At the r2SCAN meta-GGA level, a cadmium atom occupying a molybdenum lattice site in C11b MoGe₂ (substituted fraction x = 1/9) shows a mean density of states in a window of roughly ±0.4 eV centred on E_F of 0.252 states/eV per atom.
According to DFT (PBEsol), the (100) face of Ca₂Hf₃O₈ (#12) (thickness t = 15.7 Å) (remark: doubtful: two programs disagree under PBEsol) has an electron affinity χ of 1.1 eV.
According to r²SCAN+D3(BJ), Fr₂CuF₅ (#123) has an enthalpy of formation of -2.4 eV atom⁻¹.
According to vdW-DF2, the (100) surface of HfCu4Zn4 (I4/mmm) (12.6 Å film) has a workfunction of 5.0 eV.